Computed values

We ran ωB97M-V//r²SCAN+rVV10 on HNMe2 adsorbed on bare MgO(100) (coverage 0.71 per nm², intact) and found that its binding energy to the surface (negative if bound) is -0.86 eV.
We ran optB88-vdW//rev-vdW-DF2 on SiFI3* on Si-terminated C54-TiSi2(111) (remark: the same calculation in rev-vdW-DF2 missed its lab check) and found that its ΔE_ads (negative for stable adsorption) is -0.75 eV and its energy of formation from HF(g), SiH4(g), HI(g) and H2(g) is -4.02 eV.
When H2O on defective single-layer MoS2 (unsupported), with 1 in 16 S sites of the top S layer vacant (coverage 0.72 per nm², intact) is calculated with RPBE-D3//r²SCAN+rVV10 (remark: not checked against measurements), the binding energy to the surface (negative if bound) is -0.18 eV.
We ran r²SCAN+rVV10//rev-vdW-DF2 on RuO4 on CsCl-structured RuSi(110), mixed Ru/Si termination (remark: the same calculation in rev-vdW-DF2 missed its lab check) and found that its ΔE_ads (negative for stable adsorption) is -5.44 eV and its E_form (ref. Ru(s), H2O(g), H2(g)) is 1.75 eV.
When AlMe3 adsorbed on fluorinated β-Ga2O3(010), with 2.9 terminal F and 8.7 bridging F per nm² (coverage 0.73 per nm², intact) is calculated with RPA+rSE@PBEsol//r²SCAN+rVV10 (remark: not checked against measurements; partly dissociated, with a bond stretched by over 18%; counts from the monomer, though the vapour can be largely dimers; the surface is metastable, as it has a lower form; at best metastable, as a reacted form is lower in r2SCAN+rVV10), the binding energy to the surface (negative if bound) is -1.92 eV.
We ran rev-vdW-DF2//r²SCAN+rVV10 on GaMe3 adsorbed on fluorinated monoclinic HfO2(-111), with 18.3 F per nm² (coverage 0.76 per nm², intact) (remark: not checked against measurements; the surface is metastable, as it has a lower form) and found that its binding energy to the surface (negative if bound) is -0.43 eV.
We ran ωB97M-V//r²SCAN+rVV10 on Me2AlCl on H-terminated Ge(111) (one H per top-layer Ge atom) (coverage 0.80 per nm², intact) (remark: not checked against measurements; counts from the monomer, though the vapour can be largely dimers) and found that its binding energy to the surface (negative if bound) is -0.51 eV.
When octafluorocyclobutane adsorbed on bare Si(100), with buckled dimers (p(2×2)) (coverage 0.85 per nm², intact) is calculated with rev-vdW-DF2//r²SCAN+rVV10 (remark: the same calculation in r2SCAN+rVV10 missed its lab check; at best metastable, as a reacted form is lower in r2SCAN+rVV10), the binding energy to the surface (negative if bound) is -0.33 eV.
When Ir(acac)(CO)2 adsorbed on Ir(111) precovered with 11.2 Al per nm² (1.61 nm² cell, acac: acetylacetonate) is calculated with rev-vdW-DF2 (remark: this method missed its lab check on clean surfaces; the surface itself rearranges; a bond is so stretched that an adsorbate may be little more than its pieces; the layer rearranges into a higher form than its reference, and a lower one may exist; it may split as it lands; the search may have missed a lower arrangement of the layer), the ΔE_ads (negative for stable adsorption) is -3.89 eV.
We ran RPBE-D3//r²SCAN+rVV10 on AlMe3 adsorbed on amorphous SiO2 with 4.1 F per nm² (coverage 0.69 per nm², intact) (remark: not checked against measurements; one small patch, and a learned potential made the glass; counts from the monomer, though the vapour can be largely dimers; the surface is metastable, as it has a lower form; at best metastable, as a reacted form is lower in r2SCAN+rVV10) and found that its binding energy to the surface (negative if bound) is -0.43 eV.
When the O2 adsorbate on W(110) is calculated with r²SCAN+rVV10//rev-vdW-DF2 (remark: the same calculation in rev-vdW-DF2 missed its lab check; some starts fell apart, so it may be short-lived), the ΔE_ads (negative for stable adsorption) is -1.41 eV and the E_form using H2O gas and H2 gas as references is 3.56 eV.
We ran HSE06-D3//r²SCAN+rVV10 on SiMe3(NMe2) adsorbed on fluorinated rutile TiO2(110), with 5.2 terminal F and 5.2 bridging F per nm² (coverage 0.87 per nm², intact) (remark: not checked against measurements; the program warned about an electronic state; the gap nearly closes, so it's sensitive to the cell and method; depends on the slab's thickness; the surface is metastable, as it has a lower form) and found that its binding energy to the surface (negative if bound) is -0.71 eV.